First-principles data

- niobium–rhenium neutral-atom pair in isolation, lowest-energy electronic solution found, vs. two non-interacting atoms: scalar-relativistic CCSD(T) (remark: not checked against measurements; lacks spin-orbit coupling, which matters here) interaction energy (1.6 Å apart) 2.413 eV, interaction energy (1.8 Å apart) -3.921 eV
- hydrogen–lead neutral-atom pair in isolation, lowest-energy electronic solution found, vs. two non-interacting atoms: scalar-relativistic MP2 (remark: not checked against measurements) interaction energy (0.07 Å apart) 8793.2 eV, interaction energy (0.1 Å apart) 5001.1 eV, interaction energy (0.125 Å apart) 3409.1 eV, interaction energy (0.15 Å apart) 2427.3 eV, interaction energy (0.2 Å apart) 1352.0 eV, interaction energy (0.25 Å apart) 836.7 eV
- sulfur–rhenium neutral-atom pair in isolation, lowest-energy electronic solution found, vs. two non-interacting atoms: scalar-relativistic ωB97M-V (remark: not checked against measurements; lacks spin-orbit coupling, which matters here) interaction energy (1.6 Å apart) 3.502 eV, interaction energy (1.8 Å apart) -1.754 eV, interaction energy (2 Å apart) -3.243 eV
- neutral Ne atom interacting with a second neutral Ne atom in vacuum, lowest-energy electronic solution found, vs. two non-interacting atoms: scalar-relativistic Hartree-Fock (remark: the same calculation in r2SCAN missed its lab check on noble gases' repulsion below 80 eV) interaction energy (0.35 Å apart) 733.0 eV, interaction energy (0.4 Å apart) 515.7 eV, interaction energy (0.45 Å apart) 369.0 eV, interaction energy (0.5 Å apart) 269.5 eV, interaction energy (0.6 Å apart) 153.0 eV, interaction energy (0.7 Å apart) 95.31 eV
- cobalt–lead neutral-atom pair in isolation, lowest-energy electronic solution found, vs. two non-interacting atoms: scalar-relativistic r2SCAN (remark: not checked against measurements) interaction energy (0.35 Å apart) 7862.7 eV, interaction energy (0.4 Å apart) 5373.8 eV, interaction energy (0.45 Å apart) 3801.6 eV, interaction energy (0.5 Å apart) 2746.8 eV, interaction energy (0.6 Å apart) 1463.8 eV, interaction energy (0.7 Å apart) 815.3 eV
- strontium–lanthanum neutral-atom pair in isolation, lowest-energy electronic solution found, vs. two non-interacting atoms: scalar-relativistic PBE0 (remark: not checked against measurements) interaction energy (0.35 Å apart) 8255.6 eV, interaction energy (0.4 Å apart) 5645.7 eV, interaction energy (0.45 Å apart) 4036.7 eV, interaction energy (0.5 Å apart) 2991.5 eV, interaction energy (0.6 Å apart) 1726.4 eV, interaction energy (0.7 Å apart) 1011.2 eV
- technetium–thallium neutral-atom pair in isolation, lowest-energy electronic solution found, vs. two non-interacting atoms: scalar-relativistic MP2 (remark: not checked against measurements; lacks spin-orbit coupling, which matters here) interaction energy (1.1 Å apart) 183.5 eV, interaction energy (1.2 Å apart) 120.6 eV, interaction energy (1.3 Å apart) 79.75 eV, interaction energy (1.4 Å apart) 52.81 eV, interaction energy (1.5 Å apart) 34.99 eV, interaction energy (1.6 Å apart) 23.17 eV
- oxygen–fluorine neutral-atom pair in isolation, lowest-energy electronic solution found, vs. two non-interacting atoms: scalar-relativistic LDA (remark: not checked against measurements) interaction energy (0.3 Å apart) 765.7 eV, interaction energy (0.35 Å apart) 530.6 eV, interaction energy (0.4 Å apart) 370.8 eV, interaction energy (0.45 Å apart) 260.9 eV, interaction energy (0.5 Å apart) 183.9 eV, interaction energy (0.6 Å apart) 91.98 eV
- calcium–osmium neutral-atom pair in isolation, lowest-energy electronic solution found, vs. two non-interacting atoms: scalar-relativistic PBE0 (remark: not checked against measurements) interaction energy (0.3 Å apart) 8647.3 eV, interaction energy (0.35 Å apart) 5786.4 eV, interaction energy (0.4 Å apart) 3977.4 eV, interaction energy (0.45 Å apart) 2791.3 eV, interaction energy (0.5 Å apart) 2007.9 eV, interaction energy (0.6 Å apart) 1110.0 eV
- germanium–cadmium neutral-atom pair in isolation, lowest-energy electronic solution found, vs. two non-interacting atoms: scalar-relativistic Hartree-Fock (remark: not checked against measurements) interaction energy (2.4 Å apart) 0.106 eV
- an isolated pair of neutral H and Os atoms, lowest electronic state found, relative to the separate atoms: scalar-relativistic ωB97M-V (remark: not checked against measurements; lacks spin-orbit coupling, which matters here) interaction energy (1 Å apart) 6.141 eV, interaction energy (1.1 Å apart) 2.204 eV, interaction energy (1.2 Å apart) -0.191 eV, interaction energy (1.3 Å apart) -1.594 eV
- an isolated pair of neutral C and Co atoms, lowest electronic state found, relative to the separate atoms: scalar-relativistic Hartree-Fock (remark: not checked against measurements) interaction energy (0.35 Å apart) 920.3 eV, interaction energy (0.4 Å apart) 659.2 eV, interaction energy (0.45 Å apart) 478.9 eV, interaction energy (0.5 Å apart) 348.4 eV, interaction energy (0.6 Å apart) 183.5 eV, interaction energy (0.7 Å apart) 96.65 eV
- carbon–oxygen neutral-atom pair in isolation, lowest-energy electronic solution found, vs. two non-interacting atoms: scalar-relativistic LDA (remark: not checked against measurements) interaction energy (0.25 Å apart) 740.3 eV, interaction energy (0.3 Å apart) 503.8 eV, interaction energy (0.35 Å apart) 362.4 eV, interaction energy (0.4 Å apart) 265.1 eV, interaction energy (0.45 Å apart) 190.7 eV, interaction energy (0.5 Å apart) 133.9 eV
- magnesium–scandium neutral-atom pair in isolation, lowest-energy electronic solution found, vs. two non-interacting atoms: scalar-relativistic PBE0 (remark: not checked against measurements) interaction energy (1.6 Å apart) 8.352 eV, interaction energy (1.8 Å apart) 4.673 eV, interaction energy (2 Å apart) 2.557 eV, interaction energy (2.2 Å apart) 1.296 eV, interaction energy (2.4 Å apart) 0.591 eV, interaction energy (2.6 Å apart) 0.250 eV
- potassium–copper neutral-atom pair in isolation, lowest-energy electronic solution found, vs. two non-interacting atoms: scalar-relativistic ωB97M-V (remark: not checked against measurements) interaction energy (1.1 Å apart) 46.41 eV, interaction energy (1.2 Å apart) 29.78 eV, interaction energy (1.3 Å apart) 19.01 eV, interaction energy (1.4 Å apart) 12.10 eV, interaction energy (1.5 Å apart) 7.677 eV, interaction energy (1.6 Å apart) 4.834 eV
- iron–technetium neutral-atom pair in isolation, lowest-energy electronic solution found, vs. two non-interacting atoms: scalar-relativistic MP2 (remark: not checked against measurements; less sure, as one determinant describes the pair poorly) interaction energy (2 Å apart) -0.090 eV
- aluminum–chlorine neutral-atom pair in isolation, lowest-energy electronic solution found, vs. two non-interacting atoms: scalar-relativistic ωB97M-V (remark: not checked against measurements) interaction energy (0.4 Å apart) 1081.8 eV, interaction energy (0.45 Å apart) 798.9 eV, interaction energy (0.5 Å apart) 588.7 eV, interaction energy (0.6 Å apart) 336.8 eV, interaction energy (0.7 Å apart) 206.7 eV, interaction energy (0.8 Å apart) 134.5 eV
- neutral Co atom interacting with a second neutral Co atom in vacuum, lowest-energy electronic solution found, vs. two non-interacting atoms: scalar-relativistic Hartree-Fock (remark: not checked against measurements) interaction energy (0.6 Å apart) 590.7 eV, interaction energy (0.7 Å apart) 325.9 eV, interaction energy (0.8 Å apart) 190.7 eV, interaction energy (0.9 Å apart) 116.1 eV, interaction energy (1 Å apart) 73.63 eV, interaction energy (1.1 Å apart) 48.12 eV
- lithium–rhodium neutral-atom pair in isolation, lowest-energy electronic solution found, vs. two non-interacting atoms: scalar-relativistic Hartree-Fock (remark: not checked against measurements) interaction energy (1.4 Å apart) 5.261 eV, interaction energy (1.5 Å apart) 3.825 eV, interaction energy (1.6 Å apart) 2.795 eV, interaction energy (1.8 Å apart) 1.381 eV, interaction energy (2 Å apart) 0.517 eV
- an isolated pair of neutral O and Ar atoms, lowest electronic state found, relative to the separate atoms: scalar-relativistic r2SCAN (remark: not checked against measurements) interaction energy (2.4 Å apart) 0.126 eV, interaction energy (2.6 Å apart) 0.033 eV, interaction energy (2.8 Å apart) -0.002 eV
- an isolated pair of neutral Os atoms, lowest electronic state found, relative to the separate atoms: scalar-relativistic Hartree-Fock (remark: not checked against measurements) interaction energy (1 Å apart) 294.4 eV
- an isolated pair of neutral Cr and Au atoms, lowest electronic state found, relative to the separate atoms: scalar-relativistic ωB97M-V (remark: not checked against measurements) interaction energy (0.3 Å apart) 10470.7 eV, interaction energy (0.35 Å apart) 6968.7 eV, interaction energy (0.4 Å apart) 4742.0 eV, interaction energy (0.45 Å apart) 3329.6 eV, interaction energy (0.5 Å apart) 2406.3 eV, interaction energy (0.6 Å apart) 1320.9 eV
- sodium–bromine neutral-atom pair in isolation, lowest-energy electronic solution found, vs. two non-interacting atoms: scalar-relativistic MP2 (remark: not checked against measurements) interaction energy (1.1 Å apart) 43.55 eV, interaction energy (1.2 Å apart) 29.95 eV, interaction energy (1.3 Å apart) 20.64 eV, interaction energy (1.4 Å apart) 13.83 eV, interaction energy (1.5 Å apart) 8.699 eV, interaction energy (1.6 Å apart) 4.847 eV
- iron–lead neutral-atom pair in isolation, lowest-energy electronic solution found, vs. two non-interacting atoms: scalar-relativistic r2SCAN (remark: not checked against measurements; lacks spin-orbit coupling, which matters here) interaction energy (1 Å apart) 189.5 eV, interaction energy (1.1 Å apart) 123.6 eV, interaction energy (1.2 Å apart) 80.97 eV, interaction energy (1.3 Å apart) 52.63 eV, interaction energy (1.4 Å apart) 34.25 eV, interaction energy (1.5 Å apart) 21.64 eV
- silver–tellurium neutral-atom pair in isolation, lowest-energy electronic solution found, vs. two non-interacting atoms: scalar-relativistic ωB97M-V (remark: not checked against measurements) interaction energy (0.8 Å apart) 684.6 eV, interaction energy (0.9 Å apart) 435.0 eV, interaction energy (1 Å apart) 279.5 eV, interaction energy (1.1 Å apart) 178.4 eV, interaction energy (1.2 Å apart) 113.6 eV, interaction energy (1.3 Å apart) 72.74 eV
- an isolated pair of neutral Se and Nb atoms, lowest electronic state found, relative to the separate atoms: scalar-relativistic MP2 (remark: not checked against measurements) interaction energy (0.9 Å apart) 258.5 eV, interaction energy (1 Å apart) 167.7 eV, interaction energy (1.1 Å apart) 109.2 eV, interaction energy (1.3 Å apart) 45.47 eV, interaction energy (1.4 Å apart) 27.93 eV, interaction energy (1.5 Å apart) 16.06 eV
- an isolated pair of neutral Mn and In atoms, lowest electronic state found, relative to the separate atoms: scalar-relativistic r2SCAN (remark: not checked against measurements) interaction energy (1.3 Å apart) 44.45 eV, interaction energy (1.4 Å apart) 29.53 eV, interaction energy (1.5 Å apart) 19.09 eV, interaction energy (1.6 Å apart) 12.25 eV, interaction energy (1.8 Å apart) 4.740 eV, interaction energy (2 Å apart) 1.473 eV
- an isolated pair of neutral O and Au atoms, lowest electronic state found, relative to the separate atoms: scalar-relativistic PBE0 (remark: not checked against measurements) interaction energy (0.5 Å apart) 962.4 eV, interaction energy (0.6 Å apart) 524.6 eV, interaction energy (0.7 Å apart) 294.9 eV, interaction energy (0.8 Å apart) 171.5 eV, interaction energy (0.9 Å apart) 101.9 eV, interaction energy (1 Å apart) 60.50 eV
- helium–xenon neutral-atom pair in isolation, lowest-energy electronic solution found, vs. two non-interacting atoms: scalar-relativistic MP2 (remark: the same calculation in r2SCAN missed its lab check on noble gases' repulsion below 80 eV) interaction energy (1.6 Å apart) 5.642 eV, interaction energy (1.8 Å apart) 3.057 eV, interaction energy (2 Å apart) 1.612 eV, interaction energy (2.2 Å apart) 0.827 eV, interaction energy (2.4 Å apart) 0.411 eV, interaction energy (2.6 Å apart) 0.196 eV
- niobium–bismuth neutral-atom pair in isolation, lowest-energy electronic solution found, vs. two non-interacting atoms: scalar-relativistic PBE0 (remark: not checked against measurements; lacks spin-orbit coupling, which matters here) interaction energy (1.1 Å apart) 197.3 eV, interaction energy (1.2 Å apart) 132.6 eV, interaction energy (1.3 Å apart) 90.17 eV, interaction energy (1.4 Å apart) 61.21 eV, interaction energy (1.5 Å apart) 41.35 eV, interaction energy (1.6 Å apart) 27.15 eV
- boron–cobalt neutral-atom pair in isolation, lowest-energy electronic solution found, vs. two non-interacting atoms: scalar-relativistic r2SCAN (remark: not checked against measurements) interaction energy (0.1 Å apart) 9642.6 eV, interaction energy (0.125 Å apart) 6727.1 eV, interaction energy (0.15 Å apart) 4908.0 eV, interaction energy (0.2 Å apart) 2814.8 eV, interaction energy (0.25 Å apart) 1728.1 eV, interaction energy (0.3 Å apart) 1124.3 eV
- an isolated pair of neutral Ca and Ag atoms, lowest electronic state found, relative to the separate atoms: scalar-relativistic Hartree-Fock (remark: not checked against measurements) interaction energy (1.2 Å apart) 57.97 eV, interaction energy (1.3 Å apart) 39.49 eV, interaction energy (1.4 Å apart) 27.21 eV, interaction energy (1.5 Å apart) 18.85 eV, interaction energy (1.6 Å apart) 13.19 eV, interaction energy (1.8 Å apart) 6.628 eV